{"formula": "Ho2Te5", "sg": "#63", "xc": "r2SCAN+rVV10", "remark": "metallic, and in good metals electrons carry most of the heat", "bulk over shear modulus": 1.95, "longitudinal sound speed [km/s]": 3.33, "transverse sound speed [km/s]": 1.84, "mean sound speed [km/s]": 2.05, "Debye temperature [K]": 198, "minimum lattice thermal conductivity [W/(m K)]": 0.41}
{"formula": "La2Rh3IrGe4", "sg": "#115", "xc": "DFT (r2SCAN)", "remark": "metallic, and in good metals electrons carry most of the heat", "bulk over shear modulus": 1.75, "longitudinal sound speed [km/s]": 4.90, "transverse sound speed [km/s]": 2.79, "mean sound speed [km/s]": 3.11, "Debye temperature [K]": 348, "minimum lattice thermal conductivity [W/(m K)]": 0.83}
{"formula": "Ca3Zn2Ga3", "sg": "Cmcm", "xc": "DFT (r2SCAN)", "remark": "metallic, and in good metals electrons carry most of the heat", "bulk over shear modulus": 1.56, "longitudinal sound speed [km/s]": 4.66, "transverse sound speed [km/s]": 2.74, "mean sound speed [km/s]": 3.04, "Debye temperature [K]": 323, "minimum lattice thermal conductivity [W/(m K)]": 0.72}
{"formula": "LaY4Sc", "sg": "#12", "xc": "DFT (r2SCAN)", "remark": "metallic, and in good metals electrons carry most of the heat", "bulk over shear modulus": 1.83, "longitudinal sound speed [km/s]": 3.69, "transverse sound speed [km/s]": 2.07, "mean sound speed [km/s]": 2.30, "Debye temperature [K]": 214, "minimum lattice thermal conductivity [W/(m K)]": 0.43}
{"formula": "Y2Cu", "sg": "#62", "xc": "DFT (r2SCAN)", "remark": "metallic, and in good metals electrons carry most of the heat", "bulk over shear modulus": 2.56, "longitudinal sound speed [km/s]": 3.99, "transverse sound speed [km/s]": 2.02, "mean sound speed [km/s]": 2.27, "Debye temperature [K]": 231, "minimum lattice thermal conductivity [W/(m K)]": 0.53}
{"formula": "AlTaO4", "sg": "#12", "xc": "DFT (r2SCAN)", "bulk over shear modulus": 2.31, "longitudinal sound speed [km/s]": 7.05, "transverse sound speed [km/s]": 3.70, "mean sound speed [km/s]": 4.14, "Debye temperature [K]": 542, "minimum lattice thermal conductivity [W/(m K)]": 1.6}
{"formula": "C12H24CuN10O8", "sg": "P-1", "xc": "r2SCAN+rVV10", "bulk over shear modulus": 3.52, "longitudinal sound speed [km/s]": 4.49, "transverse sound speed [km/s]": 2.04, "mean sound speed [km/s]": 2.29, "Debye temperature [K]": 331, "minimum lattice thermal conductivity [W/(m K)]": 1.1}
{"formula": "Hf3CoIrCuAl3", "sg": "#174", "xc": "DFT (r2SCAN)", "remark": "metallic, and in good metals electrons carry most of the heat", "bulk over shear modulus": 1.84, "longitudinal sound speed [km/s]": 5.07, "transverse sound speed [km/s]": 2.84, "mean sound speed [km/s]": 3.17, "Debye temperature [K]": 373, "minimum lattice thermal conductivity [W/(m K)]": 0.94}